Calculated properties

According to r2SCAN+rVV10, a surface Al atom (bonded to 5 O, and to N of the adsorbate; 2.0 Å below the adsorbate-free surface's top heavy atom) beside intact adsorbed N2H4 on amorphous Al₂O₃ with 7.2 OH groups/nm² (surface concentration Γ = 0.90 nm⁻²) (remark: one small patch, and a learned potential made the glass; the surface is metastable, as it has a lower form) has a minimum Al–O bond length of 1.82 Å, a length of the longest aluminum–oxygen bond of 2.06 Å and a distance from surface Al to the bonded N atom of the adsorbate of 2.07 Å.